Computed values

PET-OMat-S (machine-learned potential) gives the orthorhombic FeGeNb(010) surface (Pnma, orthorhombic) (t_film = 7.6 Å) a surface energy of 2.13 J/m2.